Simulation summary

Formula, Space group, Case, Functional, Remark, Result
Li₃NbO₄, "I4̄2m, no. 121", in the Li₃VO₄ lattice, PET-OMat-S (machine-learned potential), -, elastic constant C44 47.98 GPa; Poisson's ratio (Hill average) 0.326; longitudinal speed of sound in a polycrystal 6.122 km/s; transverse speed of sound in a polycrystal 3.112 km/s; elastic Debye temperature 467.4 K
Cr₃Pt, "Pm3̄m, no. 221", -, rMS-RPBEl, -, density of states within about 0.2 eV of the Fermi level 1.094 states/eV per atom; mean Fermi velocity 3.974 10⁵ m/s
Cu₂LiY₂, "P4/mbm, no. 127", -, GGA-PBEsol, doubtful, density of states within about 0.2 eV of the Fermi level 0.824 states/eV per atom
Cd₆S₃Se₄Sn, "Cm, no. 8", -, MACE-MPA-0 (machine-learned potential), -, volume 23.0 Å³ per atom